First-principles data

compound & space group & case & method & remark & result \\
\hline
ordered In$_{0.5}$Ga$_{0.5}$P$_{0.5}$Sb$_{0.5}$ & P222$_1$ & - & r²SCAN0 & - & theoretical band gap 1.16 eV \\
Sn$_3$PbSi$_2$ & Imm2 & - & optB88-vdW & - & volume 31.8 Å³/atom \\
MgCd$_2$Zn$_4$O$_7$ & Cm & biaxially strained by -0.5% in the (001) plane & r2SCAN & - & volume 10.6 Å³/atom \\
HfTiNbSn & P4mm & - & HSE06 & - & formation energy -0.29 eV/atom \\
IrRh2Te3S6 & C2/m & - & HSE06 & - & formation energy -0.36 eV/atom \\
Zr3AuAl3Si2 & P-62m & - & HSE06 & - & bulk modulus 138 GPa \\
TaNb & Fd-3m & - & r2SCAN & - & lowest optical phonon at the zone centre (negative if imaginary) 139.6 cm⁻¹ \\
BaMgSiSn2 & I-4m2 & on the lattice of BaMgGaSn2 & HSE06 & - & theoretical band gap 0.00 eV \\
ordered Sn$_{0.5}$Si$_{0.5}$O$_2$ & P2/c & - & PET-OMat-S (machine-learned potential) & - & bulk modulus 216 GPa \\
Pd$_2$Co$_3$In$_3$ & P-62m & - & AM05 & - & net magnetic moment 0.52 μB/atom \\
2H-NbS2 & P63/mmc & -1.2% biaxial strain in the (0001) plane & BEEF-vdW & - & density of states within about 0.2 eV of the Fermi level 0.905 states/eV per atom; energy relative to the unstrained cell 4.423 meV/atom; mean in-plane stress, positive in tension -2.758 GPa \\
Hg$_3$In$_3$As$_2$PSe$_3$ & Cm & biaxially strained by +3% in the (010) plane & r2SCAN & - & theoretical band gap 0.00 eV \\
VMo2S5Se & P3m1 & on the lattice of WMo2S5Se & rVV10 & without LO-TO splitting & highest zone-center phonon frequency 437 cm-1 \\
Ni$_3$S & Cmcm & - & PBEsol & - & theoretical band gap 0.00 eV \\
MgHfPd$_2$ & Cmmm & - & HISS & - & theoretical band gap 0.00 eV \\
Te$_5$Se$_3$O$_{16}$ & Pm & - & rVV10 & - & formation energy -0.96 eV/atom \\